First-principles data

antiperovskite Mg3NAs / AM05 / computed Eg: 1.5 eV